According to r²SCAN, an In substitutional on Sn in Cs<sub>2</sub>SrSn<sub>2</sub>S<sub>4</sub> [C2/m] (1 in every 6 substituted) has a substitution energy of -0.08 eV.
According to HSE06, MoRu<sub>2</sub> [P6<sub>3</sub>/mmc] (remark: doubtful: it includes the strain energy of another functional's geometry) has an energy of formation of 0.08 eV per atom.
According to PBEsol, BaBi<sub>2</sub>O<sub>6</sub>(10-11) surface [P-31m] (film thickness 7.4 Å) has a surface energy of 0.65 J/m².
At the r²SCAN level, Ba<sub>2</sub>CoNaN [P4/mmm] shows a lattice constant a of 5.942 Å, a lattice constant c of 3.565 Å, a density of 4.889 g/cm³, a mean distance to the nearest neighbour of 2.594 Å and a mean distance from Ba to its 2 nearest neighbours of 2.971 Å.
At the HSE06 level, HgZn<sub>2</sub>S<sub>3</sub>(110) surface [P2<sub>1</sub>] (film thickness 7.6 Å) shows a mean distance to the nearest neighbour of 2.310 Å, a distance between the film's outermost nuclei of 7.022 Å and a shortest distance between two atoms of 2.237 Å.
According to r²SCAN, an Al substitutional on Fe (site 2 of 3) in ScFe<sub>3</sub> [R-3m] (11.1% Al doping) has a lattice constant a of 4.988 Å, a lattice constant c of 24.25 Å, a mean distance from the doped site to its 6 nearest neighbours of 2.511 Å and a change in volume per atom of 1.996 %.
According to MACE-MPA-0+D3(BJ) (machine-learned potential), W<sub>2</sub>S<sub>3</sub>Te [P2/m] has a volume of 19.2 Å³ per atom.
At the PET-OMat-S (machine-learned potential) level, TaNb3As2P2 [Cm] (remark: without LO-TO splitting) shows a top optical phonon of 387 cm⁻¹.
At the CAM-B3LYP level, neutral H in an interstitial position in Ca<sub>3</sub>UO<sub>6</sub> [R-3] (40 atoms/cell) (remark: doubtful) shows a calculated widest gap near the Fermi level of 5.303 eV.
According to HSE06, Mn<sub>4</sub>CuAl<sub>5</sub> [P4/mmm] has a net moment of 1.29 μB per atom.
At the HSE06 level, the neutral S self-interstitial in BaZnS<sub>2</sub>O<sub>8</sub> [P-3] (36 atoms per supercell, pure elements as reference) shows a defect formation energy of 3.40 eV.
According to PBEsol, PtCo2NiIrAl5 [Cm, #8] has a net moment of 0.09 μB per atom.
At the r²SCAN level, a neutral Na vacancy in Na [Im-3m] (32-atom cell) shows a largest shift of a host atom of 0.215 Å.
According to r²SCAN+D3(BJ)+SOC, a neutral vacancy on the Ba sublattice in BaScB<sub>2</sub>O<sub>6</sub> [R-3] (40 atoms/cell) has a density of states within about 0.4 eV of the Fermi level of 0.508 states/eV per atom.
According to r²SCAN, a Se substitutional on Sb (next to 3 Ca, 1 Hf and 2 Zr) in Ca<sub>2</sub>HfZrSb<sub>4</sub> [P2/m] (1 in every 16 substituted) has a lattice constant a of 7.278 Å, a lattice constant b of 4.200 Å, a lattice constant c of 7.664 Å, a mean distance from the doped site to its 6 nearest neighbours of 2.996 Å and a change in volume per atom of -1.307 %.
At the PBEsol level, Mg<sub>2</sub>CdHgTe<sub>3</sub>Se [P1] shows a longitudinal speed of sound in a polycrystal of 3.310 km/s, a transverse speed of sound in a polycrystal of 1.572 km/s and an elastic Debye temperature of 165.7 K.
At the r²SCAN level, a neutral Al vacancy (next to 4 Ag and 8 Al) in Ag6Al5 [Cm] (33-atom cell, Al-rich) shows a defect formation energy of 0.61 eV.
According to PBEsol, BaNiGe<sub>2</sub> [R-3m] has a lowest optical phonon at the zone centre (negative if imaginary) of 96.58 cm⁻¹.
At the r²SCAN level, In<sub>2</sub>Al<sub>2</sub>NP<sub>3</sub>(11-20) surface [P3m1] (film thickness 7.7 Å) shows an electron affinity of 4.15 eV.
According to PBEsol, Ti<sub>3</sub>S [Cmcm] has an energy of formation of -0.95 eV per atom.
At the r²SCAN+rVV10 level, a Co substitutional on Mn in MnFe<sub>3</sub>N<sub>4</sub> [I-42m] (1 in every 4 substituted) shows a substitution energy of 0.54 eV.
According to r²SCAN, Zn substituting for Co (next to 4 Co and 8 Ni) in Co3Ni8 [C2/m] (11.1% Zn) has a lattice constant a of 7.854 Å, a lattice constant b of 3.477 Å, a lattice constant c of 8.848 Å, a mean distance from the doped site to its 12 nearest neighbours of 2.495 Å and a change in volume per atom of 0.534 %.
At the HSE06 level, Pb<sub>2</sub>SnSTe<sub>2</sub>(11-20) surface [P3m1] (film thickness 8.8 Å) shows a surface energy of 0.17 J/m².
At the MS-PBEl level, an In substitutional on Ag in Ru<sub>2</sub>NiAg [Cmmm] (1 in every 9 substituted) (remark: doubtful: it includes the strain energy of another functional's geometry) shows a substitution energy of -0.62 eV.
At the HSEsol level, an Au substitutional on Al in NiAl<sub>2</sub>O<sub>4</sub> [I4<sub>1</sub>/amd] (1 in every 8 substituted) shows a net spin moment of the cell of 8 μB and a largest spin moment on one atom of 1.722 μB.
According to PBEsol, a neutral vacancy on the Ga sublattice (site 2 of 2) in MgGa<sub>2</sub>SnN<sub>4</sub> [Pm] (32 atoms/cell) has a calculated gap between filled and empty levels of 0.130 eV.
At the HSE06 level, Ta<sub>2</sub>SnO<sub>6</sub>(110) surface [C2/m] (film thickness 7.1 Å) shows an ionization potential of 6.35 eV.
At the PET-MAD-S 1.6+D3(BJ) (machine-learned potential) level, a neutral vacancy on the Sr sublattice (9-fold site) in Sr<sub>2</sub>HgP<sub>2</sub> [Cmc2<sub>1</sub>] (30 atoms per supercell, pure elements as reference) shows a defect formation energy of 4.23 eV.
At the PBEsol level, Pb substituting for Sb (4-fold site) in UPdSb2 [P4/nmm] (1 in 16) shows a density of states within about 0.4 eV of the Fermi level of 1.821 states/eV per atom, a spin polarisation near the Fermi level of 1.60 %, a net spin moment of the cell of 0.105 μB and a largest spin moment on one atom of 1.798 μB.
According to PBEsol, a vanadium substitutional on Cr in Rb<sub>2</sub>NaCrCl<sub>6</sub> [Fm-3m] (1 in every 4 substituted) has a calculated widest gap near the Fermi level of 0.839 eV and a calculated gap between filled and empty levels of 0.000 eV.
At the DD-PBE0 level, cubic CaSiO3 perovskite [Pm-3m] shows a calculated widest gap near the Fermi level of 6.959 eV and a calculated gap between filled and empty levels of 6.959 eV.
At the PBEsol+SOC level, V<sub>2</sub>CrCo [P4/mmm] shows a calculated band gap of 0.00 eV.